[PBE0] SrCa3Se8 (P2): calculated VBM–CBM gap = 2.02 eV
[HSE06] SnPtS4 (#10): calculated VBM–CBM gap = 0.50 eV
[r²SCAN0] Ba2Bi2O2S3 (#12), under biaxial strain of -2.25% in the (100) plane, other dimensions fixed: calculated VBM–CBM gap = 3.13 eV
[HSE06+D3(BJ)] WMo3Se4Te4 (#156), shear strain of +3.38% between the [1-100] and [11-20] directions: calculated VBM–CBM gap = 0.56 eV
[r2SCAN] Al2LaPtGa (#107): calculated VBM–CBM gap = 0.00 eV
[vdW-DF-C09] ZnSnSb2 (zinc tin antimonide) (#122): calculated VBM–CBM gap = 0.00 eV [measured: band gap 0.4 eV (chalcopyrite)]
[HSE06] Ga5N4Sb (#44), at the lattice parameters of Ga5N4As: calculated VBM–CBM gap = 0.00 eV
[r2SCAN] In4NPAs2 (#160), +2% uniaxial deformation along [1-100]: calculated VBM–CBM gap = 0.00 eV
[PBEsol] SrRuIrAs2 (#119), at the lattice parameters of BaRuIrAs2: calculated VBM–CBM gap = 0.00 eV
[HISS] Ti2InN (#160): calculated VBM–CBM gap = 0.00 eV [measured: Ti2InN (Cr2AlC type, P63/mmc): band gap 0 eV (a metal, no gap)]
[HSE06] ScIn2N3 (#164), under biaxial strain of -1.5% in the (0001) plane, other dimensions fixed: calculated VBM–CBM gap = 2.39 eV
[HSE06] GaAl2NAs2 (#44) (remark: doubtful): calculated VBM–CBM gap = 0.40 eV